Simulation summary

formula  symmetry  system  theory  adsorption energy of H2O by the try's functional [eV]
NdOI  P4/nmm  (001) surface  r2SCAN+rVV10  -0.23